With r2SCAN, we obtain for Nb_{Zr} in ZrO2 (space group P4_2/nmc) (remark: the spin is unsure; this charge state isn't settled) a Nb local moment for q = 0 (PAW sphere) of 0.77 μB and a Nb local moment for q = -1 (PAW sphere) of 1.50 μB.